Calculated properties

Formula; System; Theory; Remark; Core-level Zr 3d5/2 binding energy (from the vacuum level of the adsorbate-free surface, calibrated to one measured line) [eV]
hydroxylated m-ZrO2(-111) slab with 4.5 bridge-bonded OH per nm² of surface; "surface Zr atom (bonded to 6 O, and to Cl of the adsorbate; 1.6 Å below the adsorbate-free surface's top heavy atom) beside reacted Cl2 (split into Cl (on Zr) and ClHO (with OH from the slab, on Zr)), surface coverage 0.75 nm⁻²"; r²SCAN ΔSCF on r²SCAN+rVV10 geometries; "its lab check passed, but had no case like this; its calibration, in a metal, may not carry over; other products may be lower; less sure for a transition metal in a compound"; 185.81